Calculated properties

According to LDA, PaRhIr2Au2 (C2/m) has a bulk modulus K of 241 GPa.
According to r2SCAN, La$_{4}$Ni$_{13}$Br (No. 166) has a bulk modulus K of 61 GPa.
According to PBEsol, Re$_{3}$TcC$_{2}$ (No. 31) has a bulk modulus K of 416 GPa.
According to r2SCAN, TaIrSi (No. 216) has a bulk modulus K of 229 GPa.
According to PBEsol, Ca$_{5}$Ga$_{2}$HI (No. 140) has a bulk modulus K of 30 GPa.
According to r2SCAN, Ta$_{4}$Co$_{2}$C (No. 227) has a bulk modulus K of 247 GPa.
According to r2SCAN, Ra3MgAu5 (Pmmn) has a bulk modulus K of 41 GPa.
According to r2SCAN, TiPdSi (No. 62) has a bulk modulus K of 179 GPa.
At the r2SCAN+rVV10 level, BeB12N2 (R-3m) shows a bulk modulus K of 250 GPa.
According to r2SCAN, CsBaHf$_{4}$Sb$_{4}$N$_{2}$ (No. 123) has a bulk modulus K of 53 GPa.
At the r2SCAN level, Tb$_{2}$CdS$_{4}$ (No. 62) shows a bulk modulus K of 66 GPa.
According to r2SCAN+rVV10, Y2C2Sb (C2/m) has a bulk modulus K of 82 GPa.
At the r2SCAN level, ScRu3Be2Al6 (P6/mmm) shows a bulk modulus K of 152 GPa.
According to r2SCAN, Na$_{8}$Al$_{6}$HSi$_{6}$O$_{26}$Br (No. 1) has a bulk modulus K of 58 GPa.
At the r2SCAN level, Ca$_{8}$Mn$_{15}$SiBP$_{15}$ (No. 1) shows a bulk modulus K of 65 GPa.
According to r2SCAN+rVV10, NbPS (No. 71) has a bulk modulus K of 153 GPa.